DFT results

Crystal	Space group	Case	Functional	Remark	Result
Ag₃Cu₇	R3̄m, No. 166	Mn replacing Cu (site 1 of 4), 14.3% Mn	BEEF-vdW	-	density of electronic states g(E) within roughly 0.4 eV on either side of the Fermi level 0.390 states/eV per atom; spin polarization near the Fermi level -18.31 %; net spin magnetization integrated over the cell 3.586 Bohr magnetons; maximum local spin moment 3.375 Bohr magnetons
ThCd₂(101̄1)	P6/mmm, No. 191	15.9 Å film	r2SCAN+SOC	doubtful	density of electronic states g(E) within roughly 0.2 eV on either side of the Fermi level 0.694 states/eV per atom
Rb3CrH6	Fm-3m	(110) surface, 9.3 Å film	HSE06	-	magnetic moment 0.3 μB/atom
Y3Sc7	C2/m	-	r²SCAN	-	formation energy per atom 0.1 eV per atom
Ti₂NbSn(001)	Cmcm, No. 63	9.4 Å film	r²SCAN	-	mean nearest-neighbor separation 2.755 angstrom; film thickness (nucleus to nucleus) 7.652 angstrom; shortest interatomic distance 2.705 angstrom
SrAg₂Te₂(101̄1)	P3̄m1, No. 164	14.2 Å film	r²SCAN	-	EA 3.0 eV
Ta₆MoC₇	C2/m, No. 12	neutral missing C atom (site 3 of 4), 42-atom cell, from the pure elements	HSE06	doubtful: it includes the strain energy of another functional's geometry	formation energy 0.2 eV
Hf₄CN₃	P4/mmm, No. 123	neutral missing C atom, 32-atom cell	PBEsol	-	density of electronic states g(E) within roughly 0.4 eV on either side of the Fermi level 0.289 states/eV per atom
NbMo₃S₄Se₄	-	Fe replacing Mo (next to 2 S and 4 Se) in a sheet, 16.7% Fe	r²SCAN	doubtful: the average over energy may be far from the value at the Fermi level itself, and can even change the other way	density of electronic states g(E) within roughly 0.4 eV on either side of the Fermi level 0.237 states/eV per atom
Ga4NP3	Pmm2	Se substituting for P (site 2 of 2), 1 in 12	r2SCAN+SOC	doubtful: it includes the strain energy of another functional's geometry	ΔE_sub 0.3 eV
NaAlSe2	C2/m	(001) surface, 5.6 Å film	TM	-	calculated min. direct gap 2.564 eV
SrMnZrN₃	P2₁/m, No. 11	-	MACE-MPA-0 (machine-learned potential)	-	compression modulus 87 GPa
Ca₆Zn₅Ga(010)	Cmmm, No. 65	22.9 Å film	r2SCAN+SOC	doubtful: it includes the strain energy of another functional's geometry	surface formation energy 0.7 J/m²
MgLa2IrO6	P21/c	(010) surface, 5.6 Å film	r²SCAN	-	IP 4.5 eV
LaRh₂P₂(100)	P4/nmm, No. 129	6.2 Å film	vdW-DF3-opt2	doubtful: it includes the strain energy of another functional's geometry	surface formation energy 1.4 J/m²
Hf₃TiTa₄Si₄	Amm2, No. 38	-	r²SCAN	-	volume 17 Å³ per atom